[r²SCAN] disodium tetrafluoroberyllate (P2₁/c, No. 14): high-frequency dielectric constant = 1.75, ε_ionic = 2.75, RI = 1.32, birefringence = 0.003, sub-bandgap reflectance = 0.019, electronic polarizability = 4.06 Å³ per formula unit
[r²SCAN and r²SCAN+rVV10] RbDyS₂ (R3̄m, No. 166): high-frequency dielectric constant = 4.51, ε_ionic = 6.53, RI = 2.12, birefringence = 0.218, sub-bandgap reflectance = 0.129, electronic polarizability = 13.8 Å³ per formula unit
[HSE06] Sb₂OSe₂ (C2/m, No. 12): high-frequency dielectric constant = 9.64, RI = 3.11, birefringence = 0.667, sub-bandgap reflectance = 0.263, electronic polarizability = 21.2 Å³ per formula unit
[HSE06] Cs₂TlVF₆ (R3̄m, No. 166): high-frequency dielectric constant = 2.56, RI = 1.60, birefringence = 0.002, sub-bandgap reflectance = 0.053, electronic polarizability = 16.1 Å³ per formula unit
[HSE06] Na7Al(CO3)2(HCO3)2F4 (P-1): high-frequency dielectric constant = 2.12, RI = 1.46, birefringence = 0.138, sub-bandgap reflectance = 0.035, electronic polarizability = 21.0 Å³ per formula unit [experiment: refractive index = 1.358 (barentsite, at 589 nm, least principal value)]
[HSE06] LiSrTa₂O₆(OH) (Ama2, No. 40): high-frequency dielectric constant = 3.81, RI = 1.95, birefringence = 0.120, sub-bandgap reflectance = 0.104, electronic polarizability = 16.6 Å³ per formula unit
[r²SCAN and r²SCAN+rVV10] Bi3InSe6 (R3m): high-frequency dielectric constant = 14.0, ε_ionic = 36.2, RI = 3.74, birefringence = 0.704, sub-bandgap reflectance = 0.334, electronic polarizability = 54.5 Å³ per formula unit
[HSE06] Sr₃Fe₂TeO₉ (P3̄c1, No. 165): high-frequency dielectric constant = 4.43, RI = 2.10, birefringence = 0.063, sub-bandgap reflectance = 0.127, electronic polarizability = 23.6 Å³ per formula unit
[HSE06] TlCu₃S₂ (C2/m, No. 12): high-frequency dielectric constant = 9.18, RI = 3.03, birefringence = 0.103, sub-bandgap reflectance = 0.254, electronic polarizability = 18.8 Å³ per formula unit
[HSE06] C₅H₁₂CuIN₂S (P1̄, No. 2): high-frequency dielectric constant = 3.06, RI = 1.75, birefringence = 0.214, sub-bandgap reflectance = 0.074, electronic polarizability = 23.2 Å³ per formula unit
[HSE06] CaVSeO₆ (P3̄1c, No. 163): high-frequency dielectric constant = 3.95, RI = 1.99, birefringence = 0.354, sub-bandgap reflectance = 0.109, electronic polarizability = 12.6 Å³ per formula unit
[HSE06] perovskite cerium scandate: high-frequency dielectric constant = 4.43, RI = 2.10, birefringence = 0.013, sub-bandgap reflectance = 0.127, electronic polarizability = 8.37 Å³ per formula unit
[r²SCAN and r²SCAN+rVV10] CsBaVS₄ (Pnma, No. 62): high-frequency dielectric constant = 4.64, ε_ionic = 5.00, RI = 2.15, birefringence = 0.092, sub-bandgap reflectance = 0.134, electronic polarizability = 26.5 Å³ per formula unit
[HSE06] NiTiF6 (R-3): high-frequency dielectric constant = 2.49, RI = 1.58, birefringence = 0.017, sub-bandgap reflectance = 0.050, electronic polarizability = 8.00 Å³ per formula unit
[HSE06] Ca₂AuAs (Fm3̄m, No. 225): high-frequency dielectric constant = 27.3, RI = 5.23, birefringence = 0.000, sub-bandgap reflectance = 0.461, electronic polarizability = 20.2 Å³ per formula unit
[r²SCAN] K₂Ge(IO₃)₆ (R3̄, No. 148): high-frequency dielectric constant = 3.93, ε_ionic = 8.57, RI = 1.98, birefringence = 0.006, sub-bandgap reflectance = 0.108, electronic polarizability = 48.4 Å³ per formula unit